DFT results

We ran HSE06 on Se on O's site in monoclinic ZrO2 (space group P21/c) (charge +3, spin 1/2, on the O site with 3 Zr at a mean 2.09 Å, about C1 symmetry, nucleus: O with 1 Se at 2.04 Å and 3 Zr at 2.15 to 2.35 Å, 2.04 Å from the atom with the most spin) (remark: this charge is never the stable one) and found that its isotropic ¹⁷O hyperfine coupling a is -24.0 MHz, its axial ¹⁷O hyperfine coupling b (A∥ = a + 2b) is -18.5 MHz, its quadrupole coupling eQVzz/h of ¹⁷O is -5.12 MHz, its field-gradient asymmetry η is 0.57, its net spin on the atom (in its Voronoi cell) is 0.109 electrons and its net s spin on the atom (in its PAW sphere) is 0.003 electrons.

We ran r2SCAN on HSE06 geometries on Cl on O's site next to Ge on Al's site in α-Al2O3 (space group R-3c) (charge -1, spin 1/2, about C1 symmetry, nucleus: O with 4 Al at 1.87 to 1.99 Å, 2.78 Å from the atom with the most spin, mean of 2 alike) (remark: in a test radical the isotropic part was over 25% off the all-electron value) and found that its isotropic ¹⁷O hyperfine coupling a is -61.1 MHz and its axial ¹⁷O hyperfine coupling b (A∥ = a + 2b) is -6.32 MHz.